Within PBEsol, the (010) face of orthorhombic Ni4PtCo2 (space group Imm2) (slab thickness = 5.2 Å) is found to have a surface energy of 2.67 J/m2.
Within PBEsol, the (010) face of monoclinic Ni3Pd (space group C2/m) (slab thickness = 3.9 Å) is found to have a surface energy of 2.36 J/m2.
Within r²SCAN+SOC, the (110) surface of zinc-blende InP (space group F-43m) (18.7 Å film) (remark: doubtful: it includes the strain energy of another functional's geometry) is found to have a surface energy of 0.73 J/m2. In the lab, it shows a surface energy of 0.86 J/m² (single crystal, (110) face, indentation bend fracture).
Within GAM, the (101) surface of Zr4CoAg (space group P4/mcc) (8.3 Å film) (remark: doubtful: it includes the strain energy of another functional's geometry) is found to have a surface energy of 1.89 J/m2.
The (11-20) face of hexagonal IrB (space group P-6m2) (slab thickness = 13.6 Å) was studied in r²SCAN+SOC, where its surface energy equals 2.31 J/m2.
Within r2SCAN, the (100) face of orthorhombic IrLa3 (space group Pnma) (slab thickness = 3.7 Å) is found to have a surface energy of 1.03 J/m2.
Within HSEsol, the (100) face of monoclinic RbCsSb2S4 (space group C2) (slab thickness = 19.7 Å) (remark: doubtful: it includes the strain energy of another functional's geometry) is found to have a surface energy of 0.19 J/m2.
Within PET-OMat-S (machine-learned potential), the (101) face of tetragonal MnKCl3 (space group P4/mbm) (slab thickness = 8.1 Å) (remark: not the ground state) is found to have a surface energy of 0.05 J/m2.
Within HSEsol, the (101) face of tetragonal BiLu2O2 (space group I4/mmm) (slab thickness = 7.2 Å) (remark: doubtful: it includes the strain energy of another functional's geometry) is found to have a surface energy of 1.09 J/m2.
The (100) surface of TaW3 (space group Immm) (9.5 Å film) was studied in LDA (remark: doubtful: it includes the strain energy of another functional's geometry), where its surface energy equals 4.57 J/m2.
Within LDA, the (11-20) face of rhombohedral CoFe6 (space group R-3) (slab thickness = 5.2 Å) (remark: doubtful: it includes the strain energy of another functional's geometry) is found to have a surface energy of 3.75 J/m2.
The (100) surface of Mo2CoB2 (space group Immm) (9.4 Å film) was studied in LDA (remark: doubtful: it includes the strain energy of another functional's geometry), where its surface energy equals 4.50 J/m2.
Within LDA, the (110) surface of HfTiGe4 (space group C2/m) (11.8 Å film) (remark: doubtful: it includes the strain energy of another functional's geometry) is found to have a surface energy of 1.46 J/m2.
Within r2SCAN, the (110) face of orthorhombic Ni3Fe2Mn5 (space group Cmmm) (slab thickness = 9.3 Å) (remark: doubtful: this method may have relaxed the cell to another structure than the given one) is found to have a surface energy of 2.31 J/m2.
Within HSE06, the (11-20) face of rhombohedral CrCsSe2 (space group R-3m) (slab thickness = 9.6 Å) (remark: doubtful: it includes the strain energy of another functional's geometry) is found to have a surface energy of 0.34 J/m2.
The (100) surface of Zn3SSeTe (space group Imm2) (6.0 Å film) was studied in PBEsol, where its surface energy equals 0.41 J/m2.
Within LDA, the (100) face of tetragonal In2BaTe4 (space group I422) (slab thickness = 4.2 Å) (remark: doubtful: it includes the strain energy of another functional's geometry) is found to have a surface energy of 0.29 J/m2.
Within SevenNet-l3i5 (machine-learned potential), the (100) face of orthorhombic CuCN2 (space group Cmcm) (slab thickness = 5.9 Å) (remark: doubtful: the cells may differ in a second way, such as a distortion that only some of them made, so their differences needn't come from the stated change) is found to have a surface energy of 0.44 J/m2.
The (110) surface of Rh2CuAl (space group Fm-3m) (10.4 Å film) was studied in PBEsol, where its surface energy equals 2.19 J/m2.
Within r2SCAN, the (001) face of tetragonal IrCa4 (space group I41/amd) (slab thickness = 4.0 Å) is found to have a surface energy of 0.48 J/m2.
The (10-10) face of rhombohedral Sc2SbSe (space group R-3m) (slab thickness = 10.2 Å) was studied in PBEsol, where its surface energy equals 1.19 J/m2.
The (100) face of orthorhombic PtSr2Ba3 (space group Immm) (slab thickness = 8.8 Å) was studied in r2SCAN, where its surface energy equals 0.45 J/m2.
Within HISS, the (110) surface of Ta5W (space group P4/mmm) (4.6 Å film) (remark: doubtful: it includes the strain energy of another functional's geometry) is found to have a surface energy of 2.98 J/m2.
Within HSE06, the (11-20) face of rhombohedral HgCaBr2 (space group R-3m) (slab thickness = 10.4 Å) (remark: doubtful: it includes the strain energy of another functional's geometry) is found to have a surface energy of 0.24 J/m2.
The (110) face of tetragonal Al4AgNi3 (space group P4/mmm) (slab thickness = 10.2 Å) was studied in SevenNet-l3i5 (machine-learned potential), where its surface energy equals 1.35 J/m2.
The (10-10) surface of Ca2Pd6Sb3 (space group P-62m) (19.7 Å film) was studied in r²SCAN+rVV10+SOC (remark: doubtful: it includes the strain energy of another functional's geometry), where its surface energy equals 0.89 J/m2.
Within LDA, the (100) face of tetragonal GaNi2V (space group I4/mmm) (slab thickness = 3.9 Å) (remark: doubtful: it includes the strain energy of another functional's geometry) is found to have a surface energy of 2.18 J/m2.
The (001) face of monoclinic NiRhY4 (space group C2/c) (slab thickness = 5.0 Å) was studied in HSE06 (remark: doubtful: it includes the strain energy of another functional's geometry), where its surface energy equals 0.95 J/m2.
Within BLYP, the (100) face of orthorhombic V5Ge (space group Cmmm) (slab thickness = 4.1 Å) (remark: doubtful: it includes the strain energy of another functional's geometry) is found to have a surface energy of 1.76 J/m2.
The (001) face of monoclinic IrScO4 (space group P21/c) (slab thickness = 10.6 Å) was studied in r²SCAN+rVV10, where its surface energy equals 1.61 J/m2.
Within MACE-MPA-0 (machine-learned potential), the (11-20) surface of PtAuAg2 (space group P-6m2) (8.4 Å film) is found to have a surface energy of 1.07 J/m2.
Within PBEsol, the (10-10) face of hexagonal SnCdS2 (space group P63mc) (slab thickness = 14.1 Å) (remark: doubtful: the cells may differ in a second way, such as a distortion that only some of them made, so their differences needn't come from the stated change) is found to have a surface energy of 0.14 J/m2.